Computed values

gas-phase dissociative electron attachment e⁻ + Mn(EtCp) → Mn + EtCp⁻ | PBE0-D3(BJ)//ωB97X-D3(BJ) (remark: not checked against measurements) | minimum energy thermochemically required for the reaction at 0 K: 0.88 eV
gas-phase dissociative ionization e⁻ + BCl(OMe) → BCl + OCH3⁺ (rearranged) + 2 e⁻ | CCSD(T)//ωB97X-D3(BJ) (remark: not checked against measurements) | minimum energy thermochemically required for the reaction at 0 K: 11.17 eV
gas-phase ion-pair formation e⁻ + Si(OH)(OtBu) → Si(OH)⁺ + OtBu⁻ + e⁻ | PBE0-D3(BJ)//ωB97X-D3(BJ) (remark: not checked against measurements) | minimum energy thermochemically required for the reaction at 0 K: 9.74 eV
the gas-phase ion-pair formation e⁻ + AlMe2Cl → AlMeCl⁺ + CH3⁻ + e⁻ | CCSD(T)//ωB97X-D3(BJ) (remark: not checked against measurements) | minimum energy thermochemically required for the reaction at 0 K: 10.44 eV
reaction RuH2Cl2(g) + e⁻ → RuH2Cl⁻(g) + Cl(g) | ωB97M-V//ωB97X-D3(BJ) (remark: not checked against measurements) | minimum energy thermochemically required for the reaction at 0 K: 1.23 eV
gas-phase dissociative ionization e⁻ + Mo(CO)(PMe3) → Mo(PMe3)⁺ + CO + 2 e⁻ | PBE0-D3(BJ)//ωB97X-D3(BJ) (remark: not checked against measurements) | minimum energy thermochemically required for the reaction at 0 K: 6.64 eV
the gas-phase dissociative ionization e⁻ + SbMe2(SMe) → SbMe2⁺ + SMe + 2 e⁻ | CCSD(T)//ωB97X-D3(BJ) (remark: not checked against measurements) | minimum energy thermochemically required for the reaction at 0 K: 10.03 eV
gas-phase dissociative electron attachment e⁻ + SbH2(NHMe) → SbH(NHMe)⁻ + H | B2GP-PLYP-D3(BJ)//ωB97X-D3(BJ) (remark: not checked against measurements) | minimum energy thermochemically required for the reaction at 0 K: 1.58 eV
the gas-phase dissociative ionization e⁻ + GeH2(NMe2) → GeH(NMe2) + H⁺ + 2 e⁻ | B2GP-PLYP-D3(BJ)//ωB97X-D3(BJ) (remark: not checked against measurements) | minimum energy thermochemically required for the reaction at 0 K: 15.20 eV
electron-induced cleavage of a free SbCl3(OH2) molecule into neutral SbCl3, the H2O⁺ fragment ion and 2 outgoing electrons | PBE0-D3(BJ)//ωB97X-D3(BJ) (remark: not checked against measurements) | minimum energy thermochemically required for the reaction at 0 K: 12.71 eV
gas-phase electron-impact dissociative ionization MnO2Cl + e⁻ → MnOCl⁺ (rearranged) + O + 2e⁻ | CCSD(T)//ωB97X-D3(BJ) (remark: not checked against measurements; some of this molecule's thresholds have a large triples correction; a ground state's spin is unsure; spin-contaminated) | minimum energy thermochemically required for the reaction at 0 K: 14.13 eV
the gas-phase dissociative electron attachment e⁻ + AlH2(SH) → AlH2⁻ + SH | ωB97M-V//ωB97X-D3(BJ) (remark: not checked against measurements) | minimum energy thermochemically required for the reaction at 0 K: 3.07 eV
e + RuO2(OH) → O + RuO(OH)+ + 2e (dissociative ionization, gas phase) | CCSD(T)//ωB97X-D3(BJ) (remark: not checked against measurements; some of this molecule's thresholds have a large triples correction) | minimum energy thermochemically required for the reaction at 0 K: 13.23 eV
e + NHCl2 → Cl + NHCl+ + 2e (dissociative ionization, gas phase) | ωB97M-V//ωB97X-D3(BJ) (remark: not checked against measurements; a ground state's spin is unsure) | minimum energy thermochemically required for the reaction at 0 K: 12.47 eV
gas-phase dissociative ionization e⁻ + BH(NEtMe) → BH⁺ + NEtMe + 2 e⁻ | r2SCAN-D4//ωB97X-D3(BJ) (remark: not checked against measurements) | minimum energy thermochemically required for the reaction at 0 K: 14.27 eV
gas-phase EI fragmentation pathway GeCl3(OAc) + e⁻ → [GeCl3]⁺ + OAc + 2e⁻ | PBE0-D3(BJ)//ωB97X-D3(BJ) (remark: not checked against measurements) | minimum energy thermochemically required for the reaction at 0 K: 12.03 eV
e + MoCl2(CO)3 → Cl + MoCl(CO)3+ + 2e (dissociative ionization, gas phase) | PBE0-D3(BJ)//ωB97X-D3(BJ) (remark: not checked against measurements; a ground state's spin is unsure) | minimum energy thermochemically required for the reaction at 0 K: 11.47 eV
reaction CoOI2(g) + e⁻ → CoOI⁻(g) + I(g) | B2GP-PLYP-D3(BJ)//ωB97X-D3(BJ) (remark: not checked against measurements; a ground state's spin is unsure) | minimum energy thermochemically required for the reaction at 0 K: -1.89 eV
the gas-phase dissociative ionization e⁻ + BCl2(NMe3) → BCl(NMe3) + Cl⁺ + 2 e⁻ | r2SCAN-D4//ωB97X-D3(BJ) (remark: not checked against measurements) | minimum energy thermochemically required for the reaction at 0 K: 17.71 eV
gas-phase dissociative ionization e⁻ + acnac → CH3C(O)CHC(CH3)NCH2 + H⁺ + 2 e⁻, parent molecule: the neutral radical of the 4-methylamino-3-penten-2-onato ligand | PBE0-D3(BJ)//ωB97X-D3(BJ) (remark: not checked against measurements) | minimum energy thermochemically required for the reaction at 0 K: 15.66 eV
gas-phase dissociative ionization e⁻ + GeHEt3 → GeEt3 + H⁺ + 2 e⁻ | PBE0-D3(BJ)//ωB97X-D3(BJ) (remark: not checked against measurements) | minimum energy thermochemically required for the reaction at 0 K: 17.12 eV
the gas-phase dissociative electron attachment e⁻ + Mo(C6H6)(CO) → Mo(CO)⁻ + C6H6 | PBE0-D3(BJ)//ωB97X-D3(BJ) (remark: not checked against measurements; the double hybrid and the other functionals disagree; a ground state's spin is unsure) | minimum energy thermochemically required for the reaction at 0 K: 1.81 eV
gas-phase dissociative ionization e⁻ + Pt(allyl)2 → Pt(allyl) + allyl⁺ + 2 e⁻ | PBE0-D3(BJ)//ωB97X-D3(BJ) (remark: not checked against measurements) | minimum energy thermochemically required for the reaction at 0 K: 12.19 eV
gas-phase dissociative ionization e⁻ + MoCl4(OtBu) → MoCl4⁺ + OtBu + 2 e⁻ | PBE0-D3(BJ)//ωB97X-D3(BJ) (remark: not checked against measurements) | minimum energy thermochemically required for the reaction at 0 K: 11.20 eV